Within DD-r2SCAN, Be on Ga's site in β-Ga2O3 (C2/m) (on the Ga site with 4 O neighbours at a mean 1.84 Å, net spin 2 μB at charge +1 and 1 μB at charge 0) (remark: the same atoms are lower as another defect; the carrier changes its orbital on the way; such barriers missed their lab check, and real ones can be far lower) is found to have an electron capture barrier from Marcus theory (initial charge state +1) of 1.38 eV.
Within r2SCAN meta-GGA, a P–C defect pair (P(Si)–C(O)) in low quartz (silicon(IV) oxide) (μ_tot(q = +3) = 0 μB, μ_tot(q = +2) = 1 μB) (remark: one charge is never the lowest (negative U); the pair isn't bound at some charges; an unsure charge correction; other motions may carry the capture; one vibration describes it poorly; such barriers missed their lab check, and real ones can be far lower) is found to have an electron capture barrier from Marcus theory (initial charge state +3) of 1.78 eV.
An As-site vacancy (V(As)) in cubic aluminium arsenide (μ_tot(q = +2) = 1 μB, μ_tot(q = +1) = 0 μB) was studied in HISS (remark: one charge is never the lowest (negative U); other motions may carry the capture; such barriers missed their lab check, and real ones can be far lower), where its electron capture barrier from Marcus theory (initial charge state +2) equals 0.52 eV.
Pt on Al's site in alpha-Al2O3 (R-3c) (net spin 0 μB at charge +1 and 1 μB at charge 0) was studied in HSE06 hybrid DFT (remark: such barriers missed their lab check, and real ones can be far lower), where its electron capture barrier from Marcus theory (initial charge state +1) equals 0.87 eV, its height of the crossing point above the initial-state minimum in the configuration coordinate diagram, hole capture at q = 0 equals 1.22 eV and its Marcus barrier for valence-band hole capture by the 0 charge state equals 0.92 eV.
A substitutional Nb dopant (Nb(C)) in diamond (carbon) (μ_tot(q = +1) = 0 μB, μ_tot(q = 0) = 1 μB) was studied in DD-r2SCAN (remark: other motions may carry the capture; such barriers missed their lab check, and real ones can be far lower), where its electron capture barrier from Marcus theory (initial charge state +1) equals 2.09 eV and its Marcus barrier for valence-band hole capture by the 0 charge state equals 1.29 eV.
Within HISS, a Ta-for-Ga substitution (Ta(Ga)) in zinc-blende gallium monophosphide (μ_tot(q = +1) = 1 μB, μ_tot(q = 0) = 2 μB) (remark: such barriers missed their lab check, and real ones can be far lower) is found to have a Marcus barrier for valence-band hole capture by the 0 charge state of 1.31 eV.
Within HSE06 hybrid DFT, an O self-interstitial (O(i)) in ordered Hf0.5Zr0.5O2 (No. 7) (μ_tot(q = -1) = 1 μB, μ_tot(q = -2) = 0 μB) (remark: one charge is never the lowest (negative U); the host also self-traps holes; such barriers missed their lab check, and real ones can be far lower) is found to have a Marcus barrier for valence-band hole capture by the -2 charge state of 0.00 eV.
Within r2SCAN meta-GGA, a Ni–Se defect pair (Ni(i)–Se(Si)) in c-elemental silicon (μ_tot(q = +1) = 1 μB, μ_tot(q = 0) = 0 μB) (remark: such barriers missed their lab check, and real ones can be far lower) is found to have an electron capture barrier from Marcus theory (initial charge state +1) of 0.52 eV and a Marcus barrier for valence-band hole capture by the 0 charge state of 1.41 eV.
Within HISS, P on C's site next to interstitial H in 4H-SiC (P63mc) (on the hexagonal site of C, net spin 0 μB at charge +2 and 1 μB at charge +1, in a metastable form at charge +2) (remark: one charge is never the lowest (negative U); the pair isn't bound at some charges; the carrier changes its orbital on the way; one vibration describes it poorly; from an extrapolated curve; such barriers missed their lab check, and real ones can be far lower) is found to have an electron capture barrier from Marcus theory (initial charge state +2) of 0.12 eV and a Marcus barrier for valence-band hole capture by the +1 charge state of 0.04 eV.
Within r2SCAN meta-GGA, Rh on Ga's site in zinc-blende GaAs (F-43m) (net spin 0 μB at charge +2 and 1 μB at charge +1) (remark: one charge would lose its carrier to a band; such barriers missed their lab check, and real ones can be far lower) is found to have an electron capture barrier from Marcus theory (initial charge state +2) of 1.65 eV, a height of the crossing point above the initial-state minimum in the configuration coordinate diagram, hole capture at q = +1 of 0.07 eV and a Marcus barrier for valence-band hole capture by the +1 charge state of 0.07 eV.
Within DD-r2SCAN, a vacancy of Hf next to interstitial H in monoclinic HfO2 (P21/c) (net spin 1 μB at charge -2 and 0 μB at charge -3) (remark: one charge is never the lowest (negative U); the carrier changes its orbital on the way; the host also self-traps holes; such barriers missed their lab check, and real ones can be far lower) is found to have a Marcus barrier for valence-band hole capture by the -3 charge state of 0.05 eV.
A Co-for-Mg substitution (Co(Mg)) in rock-salt magnesium monoxide (net magnetization 2 μB (q = +1), 3 μB (q = 0), metastable geometry for q = +1) was studied in DD-r2SCAN (remark: a lower electronic state was found; the carrier changes its orbital on the way; such barriers missed their lab check, and real ones can be far lower), where its Marcus barrier for valence-band hole capture by the 0 charge state equals 0.03 eV.
A vacancy–B defect pair (V(N)–B(Al)) in wurtzite aluminium nitride (μ_tot(q = +2) = 1 μB, μ_tot(q = +1) = 0 μB) was studied in DD-r2SCAN (remark: such barriers missed their lab check, and real ones can be far lower), where its electron capture barrier from Marcus theory (initial charge state +2) equals 2.44 eV, its height of the crossing point above the initial-state minimum in the configuration coordinate diagram, hole capture at q = +1 equals 0.20 eV and its Marcus barrier for valence-band hole capture by the +1 charge state equals 0.14 eV.
As on O's site in monoclinic ZrO2 (P21/c) (on the O site with 3 Zr neighbours at a mean 2.09 Å, net spin 1 μB at charge +6 and 0 μB at charge +5, in a metastable form at charge +6) was studied in r2SCAN meta-GGA (remark: it has rearranged away from the named sites; one charge is never the lowest (negative U); an unsure charge correction; one charge would lose its carrier to a band; the host also self-traps holes; from an extrapolated curve; such barriers missed their lab check, and real ones can be far lower), where its Marcus barrier for valence-band hole capture by the +5 charge state equals 0.68 eV.
Within HISS, a Ga–P defect pair (Ga(i)–P(N)) in wurtzite gallium mononitride (No. 186) (net magnetization 0 μB (q = +3), 1 μB (q = +2), metastable geometry for q = +2) (remark: one charge is never the lowest (negative U); such barriers missed their lab check, and real ones can be far lower) is found to have an electron capture barrier from Marcus theory (initial charge state +3) of 0.14 eV, a height of the crossing point above the initial-state minimum in the configuration coordinate diagram, hole capture at q = +2 of 1.17 eV and a Marcus barrier for valence-band hole capture by the +2 charge state of 1.19 eV.
A Ti-site vacancy (V(Ti)) in anatase titanium(IV) oxide (No. 141) (net magnetization 2 μB (q = 0), 1 μB (q = -1), metastable geometry for q = 0) was studied in HSE06 hybrid DFT (remark: one charge is never the lowest (negative U); one vibration describes it poorly; from an extrapolated curve; such barriers missed their lab check, and real ones can be far lower), where its electron capture barrier from Marcus theory (initial charge state 0) equals 0.08 eV.